Calculated properties

When a Ge dangling bond (backed by two Si and one Ge) with B in place of the Ge near the interface of SiO2 on relaxed Si0.5Ge0.5(001) (within Si₀.₅Ge₀.₅, 0.9 Å from interface no. 1) is calculated with HISS (remark: one site in one model; not checked against measurements), the passivation reaction energy (negative if exothermic) exchanging atoms with α-rhombohedral B and Ge (Fermi level at mid-gap of Si0.5Ge0.5) is 0.84 eV.